Simulation summary

We ran r2SCAN+U on Li2Cu3F8 (P4_332) and found that its calculated least direct gap is 2.56 eV.
When rynersonite (calcium metatantalate) is calculated with hybrid DFT (HSE06), the calculated least direct gap is 5.15 eV.
We ran hybrid DFT (HSE06) on MnGaO3 (P2_1) and found that its calculated least direct gap is 2.65 eV, its density is 5.47 g/cm³ and its energy above competing phases is 36 meV/atom.
When LiHgAl3Si3O12 (P63) is calculated with hybrid DFT (HSE06), the calculated least direct gap is 4.26 eV.
We ran HSEsol on CaAl2C2 (P-3m1) and found that its calculated least direct gap is 2.80 eV, its density is 3.09 g/cm³ and its energy above competing phases is -95 meV/atom.
We ran hybrid DFT (HSE06) on KNb3Mo2O14 (R-3m) and found that its calculated least direct gap is 4.08 eV, its calculated band gap with spin-orbit coupling is 3.78 eV, its density is 3.52 g/cm³ and its energy above competing phases is 54 meV/atom.
When AgAl5Te2Se6 (P2) is calculated with hybrid DFT (HSE06), the calculated least direct gap is 2.16 eV and the calculated band gap with spin-orbit coupling is 2.07 eV.
We ran hybrid DFT (HSE06) on NaPbBi7Si6O24 (P3) and found that its calculated least direct gap is 4.22 eV.
We ran hybrid DFT (HSE06) on holmium pentaphosphide (P2_1/m) (remark: 4f levels left out) and found that its calculated least direct gap is 1.35 eV.
When Na2BiNbO6 (R-3) is calculated with hybrid DFT (HSE06), the calculated least direct gap is 3.37 eV.
We ran r2SCANh on Ca2Sn (Pnma) and found that its calculated least direct gap is 0.62 eV, its calculated band gap with spin-orbit coupling is 0.60 eV, its density is 3.45 g/cm³ and its energy above competing phases is -65 meV/atom. When it is measured, the band gap is 0.9 eV (298 K, from conductivity slope or optical absorption edge, not stated which), the band gap is 0.9 eV (298 K) and the density is 3.47 g/cm³ (single crystal, 273 K).
When ZnMoN2 (P6_3mc) is calculated with hybrid DFT (HSE06), the calculated least direct gap is 2.04 eV.
When Bi3ScS6 (Ia-3) is calculated with hybrid DFT (HSE06), the calculated least direct gap is 2.60 eV.
When Cu5AuGa2Al4O12 (P2/m) is calculated with hybrid DFT (HSE06), the calculated least direct gap is 2.90 eV.
When Ca3Au2O4 (C2/m) is calculated with hybrid DFT (HSE06), the calculated least direct gap is 3.55 eV and the calculated band gap with spin-orbit coupling is 3.27 eV.
We ran hybrid DFT (HSE06) on petedunnite (CaZnSi2O6) (C2/c) and found that its calculated least direct gap is 6.36 eV.